Relaxed structures from a DFT study of Te on P's site at the In core of the 30° Shockley partial in InP (F-43m)

They can include metastable forms and reference structures, such as a clean host or a free molecule. Learned potentials proposed many of the starting structures, and made any amorphous part.

The defect in the dipole's cell (In288P287Te, charge -1), relaxed in r2SCAN:
576
Lattice="22.3452 -20.4671 0.9988 21.172 20.4671 -0.9253 0 0 16.707" pbc="T T T"
P 13.005 9.784 -0.407
In 27.546 7.22 -0.251
P 27.513 9.775 -0.254
In 15.435 10.616 -0.278
In 29.905 10.648 -0.338
P 15.467 13.181 -0.255
P 17.897 6.383 -0.228
P 25.142 6.373 -0.193
In 20.313 7.223 -0.191
P 20.286 9.779 -0.208
In 22.698 10.625 -0.202
P 22.701 13.182 -0.163
In 17.892 14.029 -0.174
In 25.106 14.035 -0.197
In 25.215 3.819 -0.132
P 17.971 16.594 -0.077
P 25.132 16.589 -0.113
In 20.396 17.469 -0.056
In 15.857 0.439 0.036
In 22.934 0.413 0.024
P 13.52 -0.482 0.141
In 27.99 -2.981 0.234
In 13.548 -3.034 0.294
P 32.915 -3.796 0.364
In 11.176 -6.563 0.486
In 32.919 -6.379 0.481
P 11.225 -4.05 0.496
P 8.737 -7.28 0.623
In 6.349 -3.004 0.741
In 35.384 -3.238 0.797
P 6.396 -0.442 0.875
In 4.065 0.47 0.995
P 42.965 -0.437 1.105
Te 35.581 -0.398 1.222
In 40.583 0.451 1.179
P 4.406 3.004 1.244
In 6.862 3.831 1.306
P 6.92 6.388 1.419
In 35.918 3.88 1.52
P 9.975 -0.638 1.643
P 35.97 6.43 1.556
In 9.361 7.2 1.618
P 11.892 2.92 1.718
P 33.498 3.174 1.708
In 31.138 7.296 1.706
P 31.129 9.839 1.734
In 11.793 10.657 1.665
In 14.303 3.82 1.845
P 14.244 6.378 1.763
P 28.761 6.387 1.833
P 16.656 9.779 1.822
In 26.311 10.626 1.841
In 28.821 3.828 1.898
P 21.526 6.374 1.904
In 16.669 7.22 1.85
In 23.935 7.222 1.895
P 23.905 9.777 1.883
In 19.075 10.625 1.88
P 19.094 13.186 1.917
P 26.306 13.181 1.876
In 21.509 14.04 1.934
P 31.193 -0.472 1.993
P 19.186 2.973 1.955
P 26.426 2.969 1.961
In 21.596 3.82 1.97
P 21.57 16.6 2.027
In 23.983 17.468 2.002
P 24.169 -0.443 2.109
In 12.246 0.411 2.145
In 19.345 0.424 2.134
In 26.565 0.416 2.07
P 16.946 -0.429 2.185
P 19.529 -17.463 2.298
In 21.946 -16.612 2.25
P 22.007 -14.056 2.335
In 24.426 -13.208 2.34
In 21.993 -6.392 2.338
P 21.925 -3.838 2.262
In 17.101 -2.981 2.299
In 24.337 -2.994 2.269
In 17.201 -13.186 2.396
P 17.199 -10.636 2.426
P 24.443 -10.65 2.371
In 19.609 -9.79 2.374
In 26.865 -9.809 2.416
P 19.581 -7.237 2.357
P 26.85 -7.249 2.384
In 14.752 -6.402 2.447
P 14.708 -3.849 2.408
P 29.224 -3.842 2.357
In 31.644 -2.964 2.414
In 29.27 -6.402 2.462
In 9.964 -3.1 2.482
In 33.294 0.786 2.518
P 31.723 -10.69 2.561
In 12.373 -9.813 2.568
P 12.356 -7.266 2.61
P 34.158 -7.23 2.6
In 7.532 -6.433 2.719
In 36.602 -6.445 2.836
P 7.56 -3.884 2.779
In 7.828 0.429 2.807
P 36.658 -3.873 2.924
In 39.105 -3.018 3.009
P 2.981 -0.44 3.102
P 39.38 -0.46 3.244
In 0.599 0.439 3.161
P 8.135 2.929 3.377
In 37.069 0.488 3.554
P 37.105 3.036 3.602
In 10.594 3.721 3.749
P 10.584 6.306 3.727
In 34.776 7.277 3.663
In 32.361 4.032 3.84
P 32.339 6.548 3.809
In 13.001 7.205 3.834
P 13.006 9.781 3.773
In 29.922 10.663 3.834
In 27.553 7.239 3.921
P 27.524 9.793 3.92
In 15.433 10.619 3.903
P 15.463 13.184 3.935
P 15.528 2.968 3.971
P 30.035 2.967 3.975
In 17.953 3.813 4.028
In 25.214 3.822 4.042
P 17.89 6.37 3.95
P 25.152 6.378 3.981
In 20.307 7.218 3.987
P 20.289 9.777 3.968
In 22.701 10.63 3.975
P 22.717 13.19 4.011
In 17.885 14.036 4.007
In 25.126 14.049 3.979
In 30.072 0.383 4.135
P 22.816 2.969 4.065
P 17.943 16.598 4.106
P 25.194 16.611 4.061
In 20.369 17.458 4.123
P 27.696 -0.459 4.208
P 20.58 -0.439 4.208
In 15.658 0.423 4.236
In 22.971 0.418 4.19
P 23.132 -17.471 4.336
In 25.556 -16.61 4.34
In 20.717 -2.99 4.346
In 18.346 -16.594 4.405
P 25.629 -14.053 4.433
In 20.806 -13.196 4.43
P 23.204 -7.242 4.435
In 18.377 -6.393 4.449
P 18.317 -3.841 4.38
P 25.556 -3.849 4.378
In 27.972 -3.001 4.421
P 13.221 -0.437 4.369
P 18.393 -14.042 4.476
In 28.056 -13.21 4.499
P 20.813 -10.641 4.462
P 28.089 -10.647 4.515
In 16.002 -9.793 4.526
In 23.228 -9.798 4.456
P 15.975 -7.245 4.519
In 25.622 -6.404 4.462
In 13.477 -2.985 4.474
P 13.603 -10.651 4.621
In 30.517 -9.8 4.629
P 30.528 -7.224 4.567
P 32.98 -3.734 4.551
In 11.113 -6.355 4.672
In 32.948 -6.327 4.66
P 11.059 -3.767 4.691
P 8.732 -7.254 4.798
In 6.437 -2.998 4.909
In 35.439 -2.988 5.015
P 6.742 -0.44 5
In 4.301 0.43 5.137
P 42.899 -0.449 5.291
In 33.568 0.684 5.272
In 40.523 0.43 5.38
P 4.446 2.984 5.411
P 35.803 -0.475 5.526
In 6.887 3.817 5.461
P 6.934 6.38 5.582
In 35.948 3.94 5.72
P 35.976 6.476 5.752
In 9.367 7.204 5.785
In 11.794 10.668 5.838
P 11.843 2.883 5.925
P 33.56 3.15 5.896
P 14.232 6.356 5.945
In 31.128 7.317 5.917
P 31.124 9.855 5.919
In 14.273 3.789 6.035
In 28.808 3.836 6.04
P 28.754 6.394 6.006
In 16.659 7.207 6.026
P 16.654 9.77 5.996
In 26.31 10.621 6.018
P 19.193 2.972 6.127
P 26.415 2.971 6.136
In 21.601 3.818 6.146
P 21.529 6.373 6.078
In 23.937 7.219 6.068
P 23.904 9.774 6.059
In 19.073 10.621 6.053
P 19.099 13.182 6.087
P 26.3 13.174 6.059
In 21.513 14.04 6.105
P 31.434 -0.39 6.204
P 21.578 16.599 6.189
In 23.989 17.477 6.157
P 16.967 -0.438 6.282
P 24.136 -0.448 6.307
In 19.36 0.423 6.269
In 26.519 0.418 6.286
In 21.931 -16.61 6.43
P 21.921 -3.84 6.449
P 19.519 -17.478 6.478
P 22.001 -14.053 6.512
In 24.418 -13.197 6.519
P 24.445 -10.64 6.547
P 19.58 -7.233 6.543
In 21.992 -6.393 6.521
P 14.709 -3.857 6.534
P 29.251 -3.817 6.531
In 17.1 -2.988 6.455
In 24.332 -2.997 6.453
In 17.212 -13.173 6.581
P 17.204 -10.625 6.613
In 19.613 -9.786 6.557
In 26.869 -9.798 6.596
P 26.862 -7.236 6.56
In 14.757 -6.408 6.605
In 29.286 -6.381 6.637
In 31.671 -2.918 6.583
In 12.101 0.398 6.564
P 31.727 -10.686 6.734
In 12.374 -9.819 6.703
P 12.359 -7.273 6.698
P 34.159 -7.221 6.776
In 7.527 -6.449 6.907
In 9.928 -3.096 6.917
In 36.593 -6.409 7.013
P 7.53 -3.904 6.999
P 36.648 -3.845 7.114
In 39.089 -2.996 7.202
P 3.012 -0.428 7.189
In 7.687 0.45 7.23
In 0.622 0.438 7.278
P 39.31 -0.44 7.455
In 36.927 0.465 7.628
P 8.091 2.968 7.578
P 9.934 -0.629 7.746
P 37.106 3.017 7.775
In 10.565 3.743 7.941
P 10.576 6.323 7.905
In 34.754 7.303 7.853
P 13.006 9.787 7.945
In 32.348 3.931 7.988
P 32.346 6.478 7.975
In 12.997 7.212 8.009
In 29.904 10.651 8.02
P 15.558 2.971 8.144
P 29.992 3.007 8.14
P 17.899 6.38 8.124
In 27.545 7.221 8.104
P 20.288 9.778 8.144
P 27.513 9.776 8.1
In 15.435 10.623 8.073
P 15.47 13.188 8.095
In 30.156 0.46 8.236
P 22.811 2.966 8.247
In 17.97 3.829 8.199
In 25.215 3.82 8.224
P 25.142 6.374 8.161
In 20.315 7.222 8.161
In 22.7 10.624 8.15
P 22.703 13.181 8.189
In 17.894 14.037 8.176
In 25.108 14.034 8.155
P 25.134 16.588 8.238
P 17.972 16.597 8.267
In 20.396 17.467 8.293
P 20.53 -0.434 8.395
P 27.772 -0.435 8.351
In 15.858 0.439 8.389
In 22.931 0.414 8.382
P 23.141 -17.473 8.501
In 25.565 -16.612 8.498
In 20.698 -2.985 8.524
P 13.521 -0.481 8.495
In 18.339 -16.609 8.585
P 25.633 -14.055 8.598
In 20.804 -13.2 8.61
P 20.818 -10.643 8.64
In 23.233 -9.796 8.635
P 23.213 -7.24 8.612
In 18.362 -6.387 8.628
In 25.631 -6.396 8.637
P 18.293 -3.832 8.559
P 25.571 -3.839 8.552
In 13.548 -3.033 8.648
In 27.988 -2.982 8.59
P 18.395 -14.052 8.655
In 28.063 -13.222 8.666
P 28.091 -10.656 8.689
In 15.985 -9.786 8.706
P 15.954 -7.233 8.7
P 30.526 -7.228 8.744
P 32.974 -3.745 8.723
P 13.572 -10.614 8.805
In 30.517 -9.804 8.803
In 11.176 -6.563 8.839
In 32.945 -6.328 8.837
P 11.226 -4.049 8.849
P 8.737 -7.277 8.978
In 6.35 -3.004 9.093
In 35.414 -2.933 9.19
P 6.401 -0.443 9.226
In 4.072 0.471 9.344
P 42.969 -0.441 9.449
In 40.578 0.426 9.513
P 35.602 -0.395 9.623
P 4.41 3.005 9.597
In 6.864 3.833 9.659
P 6.923 6.391 9.772
In 35.924 3.899 9.882
P 35.968 6.447 9.916
P 9.976 -0.638 9.993
In 9.363 7.204 9.97
In 11.795 10.666 10.016
P 11.892 2.92 10.071
P 33.521 3.135 10.058
P 14.245 6.378 10.115
In 31.137 7.3 10.07
P 31.127 9.842 10.092
In 14.303 3.82 10.198
P 28.759 6.39 10.188
In 16.67 7.217 10.201
In 23.934 7.223 10.249
P 16.659 9.776 10.168
P 23.905 9.779 10.238
In 19.076 10.625 10.23
In 26.311 10.628 10.195
P 26.306 13.183 10.231
P 31.258 -0.452 10.343
P 19.186 2.973 10.309
P 26.424 2.97 10.316
In 21.595 3.82 10.324
In 28.819 3.831 10.253
P 21.525 6.375 10.258
P 19.097 13.185 10.265
In 21.512 14.039 10.286
In 26.566 0.417 10.433
P 21.574 16.597 10.376
In 23.985 17.467 10.353
P 16.946 -0.429 10.54
P 24.17 -0.442 10.466
In 12.246 0.411 10.498
In 19.343 0.425 10.489
In 21.943 -16.615 10.602
P 21.925 -3.838 10.616
In 24.336 -2.993 10.623
P 19.535 -17.482 10.651
P 22.007 -14.058 10.688
In 24.425 -13.209 10.693
P 24.444 -10.65 10.724
In 19.61 -9.79 10.728
P 19.581 -7.236 10.711
P 26.854 -7.248 10.737
In 21.993 -6.392 10.692
P 29.227 -3.839 10.709
In 17.101 -2.98 10.653
In 31.645 -2.953 10.742
In 33.498 0.667 10.687
In 17.2 -13.186 10.752
P 17.201 -10.634 10.78
In 26.866 -9.807 10.768
In 14.752 -6.4 10.802
In 29.275 -6.398 10.811
P 14.708 -3.847 10.762
In 9.964 -3.1 10.835
P 31.727 -10.685 10.913
In 12.37 -9.806 10.925
P 34.164 -7.222 10.95
P 12.355 -7.261 10.965
In 7.532 -6.431 11.074
P 7.56 -3.882 11.133
In 36.599 -6.411 11.168
In 7.829 0.429 11.161
P 36.669 -3.847 11.25
In 39.114 -3.011 11.359
P 2.989 -0.441 11.45
In 0.609 0.438 11.501
P 39.376 -0.459 11.58
In 36.986 0.378 11.661
P 8.135 2.928 11.73
P 37.102 2.96 11.925
In 34.768 7.283 12.017
In 10.594 3.72 12.102
P 10.584 6.306 12.079
P 13.007 9.779 12.122
In 32.374 3.994 12.173
P 32.342 6.521 12.157
In 13.001 7.204 12.186
In 15.435 10.614 12.246
In 29.921 10.666 12.19
P 15.527 2.969 12.325
P 30.035 2.969 12.326
P 17.889 6.371 12.304
P 25.15 6.38 12.335
In 20.306 7.219 12.34
In 27.551 7.241 12.276
P 20.288 9.778 12.322
P 27.523 9.795 12.275
In 22.7 10.631 12.329
P 15.468 13.177 12.258
In 25.125 14.05 12.333
P 22.814 2.969 12.42
In 17.953 3.813 12.381
In 25.212 3.824 12.395
P 22.716 13.191 12.366
In 17.889 14.029 12.355
P 25.192 16.612 12.415
In 22.97 0.418 12.544
In 30.115 0.389 12.47
P 17.955 16.59 12.45
In 20.378 17.456 12.473
P 27.728 -0.452 12.555
P 20.579 -0.439 12.563
In 15.657 0.424 12.59
P 23.136 -17.472 12.686
In 18.322 -16.622 12.744
In 25.557 -16.61 12.692
P 18.317 -3.841 12.734
P 25.558 -3.847 12.73
In 20.717 -2.99 12.7
P 13.22 -0.437 12.723
P 18.39 -14.062 12.825
P 25.63 -14.053 12.786
In 20.799 -13.205 12.781
P 20.811 -10.647 12.814
In 23.227 -9.8 12.808
P 23.204 -7.243 12.788
In 18.377 -6.392 12.802
In 25.623 -6.403 12.813
In 13.477 -2.984 12.829
In 27.974 -2.996 12.77
In 28.057 -13.21 12.852
P 28.09 -10.646 12.868
In 16.001 -9.793 12.879
P 15.975 -7.245 12.872
P 30.53 -7.224 12.918
P 32.989 -3.735 12.888
P 13.6 -10.646 12.977
In 30.518 -9.8 12.98
In 11.112 -6.353 13.027
In 32.95 -6.324 13.008
P 11.058 -3.765 13.045
P 8.731 -7.251 13.153
In 6.436 -2.997 13.263
In 35.455 -2.992 13.341
P 6.74 -0.44 13.354
In 4.299 0.429 13.491
In 33.585 0.668 13.486
P 42.919 -0.451 13.631
In 40.548 0.431 13.686
P 35.836 -0.478 13.78
P 4.444 2.983 13.764
In 6.886 3.815 13.815
P 6.932 6.377 13.935
In 35.948 3.923 14.013
P 35.977 6.463 14.092
In 9.366 7.199 14.137
P 33.57 3.112 14.23
In 11.793 10.657 14.189
P 11.842 2.883 14.278
P 14.231 6.356 14.298
In 31.133 7.307 14.259
P 16.651 9.771 14.347
P 31.125 9.847 14.27
In 14.272 3.789 14.389
In 28.805 3.836 14.386
P 21.527 6.374 14.433
P 28.755 6.394 14.358
In 16.657 7.208 14.379
In 23.936 7.22 14.423
P 23.902 9.775 14.414
In 19.072 10.62 14.407
In 26.309 10.621 14.373
P 19.097 13.182 14.441
P 26.299 13.175 14.414
P 31.473 -0.381 14.544
P 19.191 2.973 14.482
P 26.414 2.97 14.487
In 21.6 3.819 14.5
In 21.512 14.041 14.46
P 21.577 16.601 14.546
In 23.988 17.477 14.512
P 16.966 -0.438 14.636
In 19.359 0.423 14.623
In 26.529 0.416 14.626
P 24.143 -0.447 14.656
P 19.52 -17.478 14.821
In 21.932 -16.61 14.777
P 21.922 -3.84 14.802
In 17.099 -2.988 14.808
In 24.333 -2.996 14.805
P 22.002 -14.054 14.863
In 17.211 -13.178 14.923
In 24.418 -13.198 14.87
P 24.444 -10.641 14.899
In 19.613 -9.788 14.908
In 26.867 -9.8 14.947
P 19.58 -7.235 14.895
P 26.86 -7.238 14.912
In 21.992 -6.393 14.873
P 14.708 -3.857 14.888
P 29.25 -3.819 14.881
In 31.666 -2.912 14.9
In 12.098 0.398 14.918
P 17.203 -10.628 14.964
In 14.756 -6.409 14.959
In 29.283 -6.384 14.984
P 31.725 -10.691 15.086
In 12.372 -9.819 15.059
P 12.358 -7.273 15.054
P 34.157 -7.232 15.125
In 36.604 -6.459 15.343
In 7.526 -6.447 15.262
In 9.927 -3.095 15.272
P 7.528 -3.903 15.354
P 36.677 -3.895 15.418
In 39.11 -3.021 15.55
P 3.008 -0.427 15.545
In 0.617 0.439 15.633
In 7.684 0.449 15.586
In 37.106 0.539 15.703
P 39.406 -0.467 15.792
P 8.09 2.967 15.932
P 9.931 -0.628 16.103
P 37.118 3.047 16.098
In 34.758 7.288 16.196
In 10.563 3.741 16.295
In 32.346 3.919 16.305
P 10.574 6.321 16.259
P 32.349 6.467 16.319
In 12.996 7.209 16.363
P 15.558 2.972 16.498
P 29.991 3.005 16.487
In 30.16 0.461 16.557
P 22.812 2.966 16.6
In 17.969 3.831 16.553
P 20.532 -0.435 16.747
P 27.775 -0.436 16.696
P 23.136 -17.473 16.853
In 18.356 -16.589 16.924
In 25.562 -16.615 16.851
P 18.293 -3.833 16.912
P 25.573 -3.839 16.905
In 20.699 -2.986 16.877
P 25.629 -14.059 16.951
P 18.4 -14.039 17.003
In 20.811 -13.194 16.961
In 28.059 -13.229 17.019
P 28.082 -10.664 17.042
P 20.82 -10.639 16.992
In 23.234 -9.794 16.988
P 23.214 -7.238 16.965
In 18.361 -6.388 16.98
In 25.632 -6.395 16.99
In 15.984 -9.79 17.057
P 30.503 -7.25 17.097
P 15.954 -7.237 17.053
P 13.574 -10.626 17.156
In 30.508 -9.823 17.157
